DFT results

r2SCAN gives an extra Zn atom in amorphous Na2Si2O5 (charge +2, mean over cells) (remark: a learned potential made the glass) a Bader charge of Zn at the start of migration of 1.33 e, a net spin moment at the start of migration of 0.0 Bohr magnetons, a closest-atom distance from Zn at the starting site for migration of 1.88 Å and a host strain energy at the start of the migration path of 3.50 eV.
PBEsol ΔSCF on r²SCAN+rVV10 geometries gives a C atom (bonded to 2 H, N and C; one of 3 alike) of intact adsorbed NEt3 on clean W(110) (adsorbate coverage of 0.88 per nm²) (remark: its lab check passed, but had no case like this) a C 1s binding energy (referenced to the Fermi level, calibrated to one measured line) of 285.67 eV.